First-principles data

r2SCAN+rVV10 gives B9F8Y8 in Amm2, orthorhombic a formation energy of -2.2 eV/atom.
DFT (r2SCAN) predicts that TiCrC2 in P63/mmc has a formation energy of -0.4 eV/atom.
DFT (r2SCAN) gives As3Lu2O12Rb3 in R-3c, rhombohedral a formation energy of -2.3 eV/atom.
DFT (r2SCAN) predicts that O6SeSr2Te in P21/m, monoclinic has a formation energy of -2.1 eV/atom.
r2SCAN+rVV10 predicts that HfI6Sc in P-31m, trigonal has a formation energy of -1.2 eV/atom.
DFT (r2SCAN) predicts that AlSiSr in P-6m2, hexagonal has a formation energy of -0.5 eV/atom.
DFT (r2SCAN) predicts that InO8Sb2Y in P2, monoclinic has a formation energy of -2.1 eV/atom.
HSE06+D3 gives AgI4Sb in C2/m, monoclinic a formation energy of -0.3 eV/atom.